DFT results

Compound, Symmetry, Method, Result
TlPt3O4, Fm-3m, r²SCAN, average volume per atom 14.2 Å³ per atom
monoclinic Sr2CePuO6, "P2_1/c, monoclinic", r2SCAN+U, Pu-site μ_spin magnitude (incl. SOC) 3.37 μB; total spin moment M_spin with spin–orbit coupling (SOC) 3.83 μB per formula unit